Calculated properties

crystal & symmetry & theory & remark & energy of mixing from CaNb2O6 and CdNb2O6 in the P-31m structure [meV/atom] \\
\hline
CaCdNb4O12 & C2/m & PBEsol & doubtful: the cell and its end members may not have kept one structure & 1.251 \\